{"compound": "Cs2PtC2", "space_group": "P-3m1", "system": "(11-20) facet, film 5.6 angstroms in thickness", "method": "GGA-PBEsol", "surface formation energy [J/m2]": 0.2}
{"compound": "HfSnO4", "space_group": "Cmmm", "method": "GGA-PBEsol", "calculated largest Eg near the Fermi energy [eV]": 2.291, "calculated energy separation between the highest filled and lowest empty states [eV]": 2.291}
{"compound": "Heusler LiNi2Sn", "system": "(110) facet, film 10.6 angstroms in thickness", "method": "LDA", "density of states within about 0.2 eV of the Fermi energy [states/eV per atom]": 0.658}
{"compound": "ordered Sn0.75Ge0.25O2", "space_group": "Pmmm", "system": "neutral O vacancy (site 1 of 4), 24 atoms per supercell", "method": "GGA-PBEsol", "mean outward relaxation of the nearest neighbours around the defect [angstrom]": -0.048, "largest host-atom relaxation distance [angstrom]": 0.142}